1. a layer of atomic N on the Ir(111) surface, 5.2 N atoms/nm²: BEEF-vdW on rescaled rev-vdW-DF2 geometries (remark: the same calculation in rev-vdW-DF2 missed its lab check on pure metals; metastable, as a structure with two adatoms bonded lies lower) mean adsorption energy per N atom (N taken from gaseous NH3 minus 3/2 H2, negative if exothermic) 0.89 eV
2. a-InGaO (In:Ga = 3:1), O atom (bonded to 2 In and 1 Ga; 2.72 Å from the defect) at interstitial H (charge +1; as a hydroxyl; nearest metals In at 2.8 Å, Ga at 2.9 Å, In at 2.9 Å, In at 3.1 Å and In at 3.1 Å): LAK on r2SCAN geometries (remark: such values missed their lab check; a learned potential made the glass; includes a lasting rearrangement of the glass) quadrupole coupling C_Q of ¹⁷O 4.46 MHz
3. the reaction Mo((CH3)3CN)* → Mo(CH3C(CH2)(CH3)N)* + H* on Si-terminated tetragonal MoSi2(112): rev-vdW-DF2 (remark: this method missed its lab check; the barrier may be too low, as DFT didn't follow the whole path) activation barrier from the adsorbed reactant 1.04 eV
4. reaction Al(C2H5)2(Cp)* → Al(C2H5)2* + (Cp)* on Al/Ir-terminated IrAl(110): harmonic transition-state theory on r2SCAN+rVV10//rev-vdW-DF2 (remark: the same calculation in rev-vdW-DF2 missed its lab check on barriers) log10 of the forward rate constant in s⁻¹ (200 °C) 4.1, log10 of the forward rate constant in s⁻¹ (300 °C) 6.0, log10 of the forward rate constant in s⁻¹ (400 °C) 7.4, log10 of the backward rate constant in s⁻¹ (300 °C, per site at unit coverages) 7.7, log10 of the reaction probability per collision from the gas (300 °C) 0.0
5. amorphous In-Ga-Zn oxide (In:Ga:Zn = 2:1:1), O atom (bonded to 3 In and 1 Zn at 1.93 to 2.51 Å), defect-free, quenched sample 1: r2SCAN with semicore states (remark: such values missed their lab check; a learned potential made the glass) quadrupole coupling C_Q of ¹⁷O -3.41 MHz
6. hydrogen-terminated GaN(0001) surface, reaction Al(CH3)3(g) + H* → Al(CH3)2* + CH4(g) (exchange with a surface group; the molecule's C atom bonds to the surface group's H atom, and the rest of the molecule stays on the surface) at a surface Ga atom, fractional H surface coverage 0.75, slab supercell with 1.05 nm² surface area per side: rev-vdW-DF2//r2SCAN+rVV10 (remark: not checked against measurements; other bonds change too) activation barrier (from the start of the path) 1.68 eV, transition-state energy (relative to the separated reactants) 0.46 eV, reverse barrier (from the adsorbed products) 2.06 eV
7. interstitial H in a stack of amorphous HfO2 between W(110) electrodes, 8.7 Å from the electrode's outer plane at interface 1, in the amorphous HfO2, 8.8×10¹³ per cm²: LAK (remark: one site in one model; includes a wider rearrangement of the stack; only one void was searched; not checked against measurements) formation energy at the electrode's Fermi level (against H2 molecules) 0.13 eV
8. regular Al-O bonding site near the all-amorphous interface of Al₂O₃ on InGaZnO₄, 0.3 Å into the amorphous InGaZnO4 from interface 1, total charge 0, reaction: among the atoms of Al-O + HF, a step that breaks In-O, In-O, In-O, In-O, In-O, O-Al and O-H and forms In-F, In-O, In-O, In-O, In-O, O-Al and O-H: r2SCAN+rVV10 + transition-state theory with a kT/h prefactor (remark: one path at one site in one model; a more direct path may be much lower; may include a change elsewhere in the stack; not checked against measurements) log10 of the zero-point-corrected forward rate per second (at 125 °C) -8.8, log10 of the zero-point-corrected forward rate per second (at 400 °C) 0.3, log10 of the zero-point-corrected reverse rate per second (at 125 °C) -6.3, log10 of the zero-point-corrected reverse rate per second (at 400 °C) 1.8